Computed values

AgGaP2Se6 [P-31c], Sn substituting for Ga, 1 in 4
functional: HSE06+D3(BJ)
substitutional energy: 0.91 eV

1T-titanium disulphide, bromine on the sulfur site, on 1 of 18 sublattice sites
functional: r²SCAN+D3(BJ)
substitutional energy: -0.31 eV

La6As2SbBi3 [P-1], phosphorus on the bismuth site (site 2 of 2), on 1 of 9 sublattice sites
functional: vdW-DF2
remark: doubtful: it includes the strain energy of another functional's geometry
substitutional energy: -0.88 eV

ordered Sn0.25Si0.75 [Pm], antimony on the tin site (site 3 of 3), on 1 of 6 sublattice sites
functional: r²SCAN+SOC
remark: doubtful: it includes the strain energy of another functional's geometry
substitutional energy: 0.30 eV

SbSeCl, bromine on the chlorine site in a sheet, on 1 of 12 sublattice sites
functional: r2SCAN
substitutional energy: 0.20 eV

NbW4Mo [C2/m], zirconium on the tungsten site (next to 2 Mo, 1 Nb and 5 W), on 1 of 24 sublattice sites
functional: MACE-MPA-0 (machine-learned potential)
substitutional energy: 0.29 eV

ordered Cd0.2Zn0.8O [I-4m2], copper on the cadmium site, on 1 of 5 sublattice sites
functional: LDA
remark: doubtful: it includes the strain energy of another functional's geometry
substitutional energy: 1.51 eV

δ′-dititanium nitride [I4_1/amd], bismuth on the titanium site, on 1 of 20 sublattice sites
functional: PET-OMAD-S (machine-learned potential)
substitutional energy: 4.51 eV

SnSi4C3Ge2 [P3m1], nitrogen on the carbon site (next to 1 Si), on 1 of 9 sublattice sites
functional: PBEsol
substitutional energy: -0.58 eV

HfV3Al2C2 [P3m1], titanium on the vanadium site (site 3 of 3), on 1 of 12 sublattice sites
functional: r²SCAN+SOC
remark: doubtful: it includes the strain energy of another functional's geometry
substitutional energy: -0.44 eV

Lu2SiO5 (lutetium monosilicate) [P2_1/c], tungsten on the lutetium site (site 2 of 2), on 1 of 8 sublattice sites
functional: r²SCAN+D3(BJ)
substitutional energy: 8.07 eV

PdNiSb [F-43m], Si substituting for Sb, 1 in 8
functional: PET-MAD-S 1.6 (machine-learned potential)
substitutional energy: 0.43 eV

PdNiGe [P4/nmm], bismuth on the nickel site, on 1 of 8 sublattice sites
functional: r²SCAN+rVV10
substitutional energy: 4.91 eV

PtAuGa2 [P-3m1], Ag substituting for Au, 1 in 9
functional: SG4
remark: doubtful: it includes the strain energy of another functional's geometry
substitutional energy: 0.53 eV

hexagonal Ni3In, palladium on the nickel site, on 1 of 18 sublattice sites
functional: PBEsol
substitutional energy: -0.27 eV

orthorhombic black elemental phosphorus, carbon substitutional, on 1 of 24 sublattice sites
functional: r²SCAN+D3(BJ)
substitutional energy: 1.75 eV

ferroelectric orthorhombic zirconium(IV) oxide, indium on the zirconium site, on 1 of 8 sublattice sites
functional: r²SCAN+rVV10
remark: doubtful: it includes the strain energy of another functional's geometry
substitutional energy: 8.07 eV

NiTl2OsO6 [Fm-3m], chromium on the nickel site, on 1 of 4 sublattice sites
functional: r²SCAN+rVV10
remark: not the ground state; doubtful
substitutional energy: -2.90 eV

Mg2Sc3Cu [P4/mmm], silver on the magnesium site, on 1 of 8 sublattice sites
functional: PET-OMAD-S (machine-learned potential)
substitutional energy: -0.51 eV

ordered Cd0.5Zn0.5O [Cm], indium on the cadmium site (site 4 of 4), on 1 of 8 sublattice sites
functional: HSE06
substitutional energy: -0.52 eV

AgAl6 [R-3m], Cd substituting for Ag, 1 in 4
functional: r²SCAN+SOC
substitutional energy: 0.44 eV

Ce3AlC [R-3m], lead on the aluminum site, on 1 of 7 sublattice sites
functional: PBEsol
substitutional energy: -1.00 eV

MnAl12 [Im-3], Cr substituting for Mn, 1 in 4
functional: LDA
remark: doubtful: it includes the strain energy of another functional's geometry
substitutional energy: 0.40 eV

L12 MnPt3 [Pm-3m], palladium on the manganese site, on 1 of 8 sublattice sites
functional: MS1
remark: doubtful: it includes the strain energy of another functional's geometry
substitutional energy: 2.14 eV

Ta2Nb3VC3 [P3m1], Ti substituting for V, 1 in 4
functional: r2SCAN
substitutional energy: -0.53 eV

La2NiCuGe4 [C2], gallium on the germanium site (site 2 of 4), on 1 of 16 sublattice sites
functional: PET-OMat-S (machine-learned potential)
substitutional energy: 0.17 eV

Al4NP3 [Cm], germanium on the aluminum site (site 3 of 4), on 1 of 16 sublattice sites
functional: r2SCAN
substitutional energy: 2.52 eV

MgMn5O8 [I-4m2], iron on the manganese site (site 1 of 2), on 1 of 10 sublattice sites
functional: LDA
remark: not the ground state; doubtful: it includes the strain energy of another functional's geometry
substitutional energy: 0.81 eV

delta-AuSn [P6_3/mmc], germanium on the gold site, on 1 of 16 sublattice sites
functional: r2SCAN
substitutional energy: 1.02 eV

WSi5C6 [P2], phosphorus on the carbon site (next to 3 Si and 1 W), on 1 of 12 sublattice sites
functional: LDA
remark: doubtful: it includes the strain energy of another functional's geometry
substitutional energy: 0.73 eV

Nb5Si3 [P63/mcm], K substituting for Nb (8-fold site), 1 in 20
functional: PBEsol
substitutional energy: 6.21 eV

D88 Zr5Si3, indium on the silicon site, on 1 of 12 sublattice sites
functional: PBEsol
substitutional energy: 1.84 eV